First-principles data

When wurtzite-structure AlN containing 33.3 at.% calcium and 16.7 at.% vanadium relative to total cations (σ = 0, single SQS configuration, Al24Ca16V8N48) is calculated with HSE06 (remark: not checked against measurements), the a-axis length is 3.341 angstrom and the cell length c is 5.358 angstrom.